Calculated properties

Q: What does r²SCAN give for trigonal zirconium selenide (Zr2Se3) [P-31c]?
A: The R(450 nm) is 29 %, the R(550 nm) is 24 %, the R(633 nm) is 26 % and the R(650 nm) is 29 %.

Q: What does r²SCAN give for PrRu2B2 [Fddd]?
A: The R(450 nm) is 49 %, the R(550 nm) is 51 %, the R(633 nm) is 53 % and the R(650 nm) is 53 %.

Task: estimate the r²SCAN+rVV10 result for rhombohedral Ge4P3 [R-3m].
Answer: R(450 nm) 76 %, R(550 nm) 74 %, R(633 nm) 74 % and R(650 nm) 73 %

Q: What does r²SCAN give for tetragonal strontium gold zinc silicide (Sr2AuZn4Si3) [P-4m2]?
A: The R(450 nm) is 54 %, the R(550 nm) is 49 %, the R(633 nm) is 43 % and the R(650 nm) is 43 %.

Q: What does r²SCAN give for hexagonal intermetallic LaRu2 [P63/mmc]?
A: The R(450 nm) is 61 %, the R(550 nm) is 62 %, the R(633 nm) is 66 % and the R(650 nm) is 67 %.

Task: estimate the r²SCAN+rVV10 result for orthorhombic intermetallic SnBi [Imm2].
Answer: R(450 nm) 83 %, R(550 nm) 86 %, R(633 nm) 87 % and R(650 nm) 87 %

Task: estimate the r²SCAN result for monoclinic intermetallic Pt7Ga3 [C2/m].
Answer: R(450 nm) 55 %, R(550 nm) 58 %, R(633 nm) 57 % and R(650 nm) 57 %

Task: estimate the r²SCAN result for hexagonal niobium vanadium aluminum boride (Nb2VAlB8) [P6/mmm].
Answer: R(450 nm) 48 %, R(550 nm) 53 %, R(633 nm) 52 % and R(650 nm) 53 %

Task: estimate the r²SCAN result for tetragonal ordered W0.625Mo0.375 [P4/mmm].
Answer: R(450 nm) 54 %, R(550 nm) 57 %, R(633 nm) 56 % and R(650 nm) 56 %

Q: What does r²SCAN give for trigonal intermetallic Sc3IrCu2 [P-3m1]?
A: The R(450 nm) is 34 %, the R(550 nm) is 45 %, the R(633 nm) is 43 % and the R(650 nm) is 44 %.

Q: What does r²SCAN+rVV10 give for monoclinic ordered WTe0.5Se1.5 [Pm]?
A: The R(450 nm) is 37 %, the R(550 nm) is 32 %, the R(633 nm) is 34 % and the R(650 nm) is 35 %.

Q: What does r²SCAN give for cubic zirconium rhodium boride (ZrRh3B) [Pm-3m]?
A: The R(450 nm) is 63 %, the R(550 nm) is 45 %, the R(633 nm) is 45 % and the R(650 nm) is 45 %.